Calculated properties

| Compound | Symmetry | System | Theory | Remark | Result |
|---|---|---|---|---|---|
| VMoSi | Ima2 | - | PBEsol | - | B_0 230 GPa |
| La2MnFeO6 | R-3 | - | PBEsol | - | E_f -2.60 eV atom⁻¹ |
| MgPb3O4 | P-43m, No. 215 | - | PBEsol | - | lowest ω_opt(Γ) (< 0 if imaginary) -134.8 cm^-1 |
| HfTa3Nb2C3 | P3m1, No. 156 | - | r²SCAN | doubtful | density of states within about 0.2 eV of the Fermi energy 0.427 states/eV per atom |
| C2H3AgClN | P2_1/m, No. 11 | at 3 GPa | rVV10 | - | lowest ω_opt(Γ) (< 0 if imaginary) 34.09 cm^-1 |
| MoRhPt | I4mm, No. 107 | - | LDA | - | theoretical band-gap energy 0.00 eV |
| Sm2Ag2ZnHgGa4 | C222, No. 21 | - | PET-OMat-S (machine-learned potential) | - | cell volume per atom 20.5 Å³ per atom |
| LiSr2AgSb2 | P-6m2, No. 187 | - | PBEsol | without LO-TO splitting | highest optical phonon frequency at Γ 371 cm^-1 |